Simulation summary

With HSE06, we obtain for a complex of a C atom occupying an O lattice site and a S atom occupying an O lattice site in monoclinic hafnium oxide (space group P2₁/c, No. 14) (charge -1, spin 1/2, on the O site with 4 Hf at a mean 2.20 Å and the O site with 3 Hf at a mean 2.08 Å, about C1 symmetry, nucleus: Hf with 6 O at 2.10 to 2.23 Å, 1 C at 2.20 Å and 1 S at 3.02 Å, 2.2 Å from the atom with the most spin) (remark: this charge is never the stable one) a site spin magnetisation (Voronoi-cell integration) of 0.001 electrons.
Calculations on N on C's site next to a vacancy of Si in 3C-SiC (space group F-43m) (3C polytype, charge -1, spin 1, about C3v symmetry, nucleus: C with 4 Si at 1.88 to 1.91 Å, 2.97 Å from the atom with the most spin, mean of 6 alike) with r2SCAN on HSE06 geometries yield a site spin magnetisation (Voronoi-cell integration) of 0.032 electrons.
With HSE06, we obtain for Sn on P's site in zinc-blende GaP (space group F-43m) (charge 0, spin 1/2, about C1 symmetry, nucleus: Sn with 4 Ga at 2.52 to 2.66 Å, part of the defect and with the most spin) a site spin magnetisation (Voronoi-cell integration) of 0.281 electrons, a net s-electron spin within the atom's projector augmented-wave sphere of 0.001 electrons, a site-projected net spin of p character (PAW sphere) of 0.188 electrons and a d-projected spin magnetization within the atom's PAW sphere of 0.007 electrons.